Simulation summary

| compound | case | functional | remark | net Rh growth per cycle (100 °C) [atoms/nm²] | net Si growth per cycle (100 °C) [atoms/nm²] | net Rh growth per cycle (200 °C) [atoms/nm²] | net Si growth per cycle (200 °C) [atoms/nm²] |
|---|---|---|---|---|---|---|---|
| RhSi thermal ALD with sequential RhH(PF$_3$)$_4$, SiH$_4$ and H$_2$ pulses on Si-terminated RhSi(011) (MnP-type cell with b < a < c) | doses: 10 Pa for 2 s then 100 Pa for 10 s then 100 Pa for 10 s, with 5 s purges | a mean-field microkinetic model on r2SCAN+rVV10//rev-vdW-DF2 (worse than guessing on published processes) | this model missed its lab check; growth from the precursor alone may be false; some by-products' volatility is assumed; no growth of RhSi, with solid SiP favoured; that may be false, as this functional puts deposition too far uphill | 0.00 | 0.00 | 0.00 | 0.00 |